Calculated properties

[rVV10] Y2S2BrI (space group Pmm2), lattice parameters set to Sc2S2BrI values (remark: without LO-TO splitting): highest optical phonon frequency at Γ = 393 cm^-1
[r2SCAN meta-GGA] Cd3HgSb4As4 (space group R3m) (remark: without LO-TO splitting): highest optical phonon frequency at Γ = 174 cm^-1